DFT results

[r2SCAN+rVV10] BiSbTe3 (P2/m), La on Bi's site, an ordered alloy: distance from the La atom to its nearest neighbour, Te (charge 0) = 3.20 Å, displacement of the La atom from the lattice site (charge 0) = 0.06 Å